Simulation summary

HSE06 on r²SCAN geometries run on amorphous In-Ga-Zn oxide (In:Ga:Zn = 5:1:3), O atom (bonded to 4 In; 2.69 Å from the defect) at an O vacancy holding one H (charge +1; as H on metal; the missing O was bonded to 4 In; nearest metals In at 2.0 Å, In at 2.0 Å, In at 2.3 Å, In at 3.6 Å and In at 3.6 Å) (remark: such values missed their lab check; a learned potential made the glass) finished: ¹⁷O quadrupole coupling constant (C_Q) = -2.74 MHz
one-shot HSE06 on r²SCAN+rVV10 orbitals and geometries run on t-ZrO2 (101) slab in vacuum (P42/nmc, 6 cation layers), indexed in a 3.6 × 3.6 × 5.2 Å basis, double-sided H2O adsorption, 2 per side per 45 Å² cell (remark: not checked against measurements) finished: relative energy ΔE taking the bulk m-phase (P21/c) and isolated H2O at 0 K as zero = 167.7 meV per cation, parent-crystal ΔE vs. bulk monoclinic (P21/c) = 96.6 meV per cation
PBEsol ΔSCF on r²SCAN+rVV10 geometries run on amorphous SiO2 after drying, with 1.4 free OH/nm² and exposed, strained Si centers, Si atom (bonded to 3 O and C) of intact adsorbed SiPh(OMe)3, adsorbed at a surface density of 0.69 × 10¹⁴ per cm² (remark: its lab check passed, but had no case like this; one small patch, and a learned potential made the glass; the surface is metastable, as it has a lower form; at best metastable, as a reacted form is lower) finished: BE(Si 2p3/2) relative to E_vac of the surface prior to adsorption (single-line experimental calibration) = 108.41 eV, Si 2p3/2 core-level shift with respect to the substrate line = -0.16 eV
rev-vdW-DF2 run on elementary step Al(CH3)3I* → Al(CH3)3* + I* on D0₂₃-type ZrAl3(110) with Al termination (remark: this method puts whole depositions too far uphill; an adsorbate has partly split) finished: reaction energy at infinite separation of the adsorbed species = -0.69 eV
rev-vdW-DF2 run on solid In(C8H18PS2)3 (C8H18PS2 has SMILES CC(C)CP(=S)([S-])CC(C)C), R-3 phase, molecular solid, 2 formula units in each primitive cell (remark: this method missed its lab check on differences between like compounds) finished: ZPE(gas) − ZPE(crystal) = -2.3 kJ/mol
harmonic transition-state theory on RPBE//rev-vdW-DF2 run on reaction Ru(Me-amd)2(CO)2* → Ru(Me-amd)2(CO)* + CO* on Ru(0001) precovered with 10.1 H per nm², 1.59 nm² cell, Me-amd: N,N'-dimethylacetamidinate (remark: the search may have missed a lower arrangement of the layer; may be too fast, as any rise to the separated fragments isn't counted) finished: log₁₀ of the reaction probability per gas-surface collision at 300 °C, without blocking by the layer = -20.8
RPBE//r²SCAN+rVV10 run on I/Si(100), coverage 1.7 I nm⁻², adsorbed on the clean p(2×2) buckled-dimer reconstruction, cell area 1.18 nm² (remark: r2SCAN+rVV10 missed its lab check on level shifts) finished: vacuum level offset between the modified and unmodified surfaces (modified minus unmodified), referenced to the bulk-like region of the slab = 0.12 eV
PBEsol run on Zn-doped polar orthorhombic ZrO2 (Pca2₁) with Zn on 3.12% of cation sites and charge-compensating vacancies on 1.56% of O sites, biaxially strained (+2%) (001) film, single Zr31ZnO63 SQS, coherent polarization reversal, O-crossing path through Pbcm (cation planes traversed) (remark: not checked against measurements) finished: switching barrier Eb = 136.1 meV per formula unit, ΔE between final and initial polarization states, E_final − E_initial, with dopants kept on their original sites = 0.0 meV per formula unit, Ps along c (ΔP/2) = 69.1 μC/cm2
LAK on r²SCAN geometries run on amorphous In-Ga-Zn oxide (In:Ga:Zn = 3:1:1), O atom (bonded to 2 In and 2 Ga; to 1 In and 2 Ga without the defect; 2.76 Å from the defect) at an O vacancy with one H 2.8 Å away (charge -1; as H on metal; the missing O was bonded to 3 In; the metals nearest to the vacant site are In at 1.6 Å, In at 1.8 Å, In at 2.3 Å, In at 3.2 Å and Ga at 3.6 Å) (remark: such values missed their lab check; a learned potential made the glass; it may ionize in a larger cell; metals trap two of the electrons, and in HSE06 such forms are almost never as stable as charge +1) finished: ¹⁷O quadrupole coupling constant (C_Q) = 2.72 MHz
optB88-vdW//rev-vdW-DF2 run on O adatom on Mo(321) precovered with 3.0 (CH3)3CN per nm², A = 1.67 nm² (remark: the same calculation in rev-vdW-DF2 missed its lab check on clean surfaces; the layer has a lower arrangement that the search missed; the search may have missed a lower arrangement of the layer) finished: formation energy referenced to gas-phase H2O and H2 = -1.88 eV
r2SCAN run on amorphous In-Ga oxide (In:Ga = 2:1), In atom (bonded to 5 O; 2.59 Å from the defect) at an O vacancy holding one H (charge -1; as H on metal; the missing O was bonded to 2 In and 1 Ga; nearest metals In at 1.6 Å, Ga at 1.8 Å, In at 2.2 Å, In at 3.5 Å and In at 3.5 Å) (remark: such values missed their lab check, which had only other elements; a learned potential made the glass; it may ionize in a larger cell; metals trap two of the electrons, and in HSE06 such forms are almost never as stable as charge +1) finished: C_Q(¹¹⁵In) = -292 MHz, quadrupole asymmetry parameter η = 0.61
r2SCAN run on N on C's site with added H near the interface of nitrided SiO2 on the polar faces of 4H-SiC, depth 6.4 Å into 4H-SiC measured from interface 1, the (0001) Si face of 4H-SiC facing nitrided SiO2 (remark: one site in one model; not checked against measurements) finished: ΔEr for passivation at EF = (Ec + Ev)/2 of 4H-SiC (atoms exchanged with H2 molecules, negative = exothermic) = 1.65 eV
HSE06 ΔSCF on r²SCAN geometries run on wurtzite AlN (space group P63mc), Li on Al's site next to Y on Al's site, charge -2, atom: N with 2 Al at 1.78 Å, 1 Li at 2.03 Å and 1 Y at 2.08 Å, 2.0 Å from the defect (remark: such values missed their lab check) finished: N 1s core-level shift relative to the perfect crystal = -2.65 eV
r²SCAN with half a core hole run on amorphous InGaZnO4 of low density (5.53 g/cm³), O atom (neighbours Ga at 1.78 Å (which has 4 O), In at 1.98 Å (4 O); 3.89 Å from the defect) at an O vacancy (charge +2; the missing O was bonded to 3 In and 1 Zn; nearest metals In at 2.2 Å, In at 2.4 Å, In at 2.8 Å, In at 3.3 Å and Zn at 3.5 Å) (remark: such values missed their lab check; a learned potential made the glass; includes a lasting rearrangement of the glass) finished: O K-edge onset energy relative to that of the same atom in the defect-free cell = -1.17 eV, defect-induced shift of the same atom's O K-edge absorption centroid = -0.05 eV
harmonic transition-state theory on rev-vdW-DF2 run on reaction MeCpH* → (MeCp)* + H* on Si-terminated ZrSi2(021) (axes c < a < b), MeCpH: 1-methylcyclopentadiene (remark: this method missed its lab check on barriers) finished: 200 °C forward rate constant, log10(k/s⁻¹) = 7.2, 300 °C forward rate constant, log10(k/s⁻¹) = 8.4, 400 °C forward rate constant, log10(k/s⁻¹) = 9.3, log10 of the site-normalized backward rate constant in s⁻¹ at unit coverages, 300 °C = 5.3, common logarithm of the reaction probability per molecule striking the surface from the gas at 300 °C = 0.0
ωB97M-V//ωB97X-D3(BJ) run on product complex of the gas-phase reaction Mo(N(CH3)2)4 + cyclo[NHSiH2NHSiH2] → Mo(cyclo[NSiH2NHSiH2])(N(CH3)2)3 + HN(CH3)2, singlet; second reactant: a molecular model of a silazane ring of two Si; surface modeled: silicon nitride (remark: not checked against measurements; a structure keeps a stray imaginary mode) finished: H − H(separated reactants) at 298 K = -41.1 kJ/mol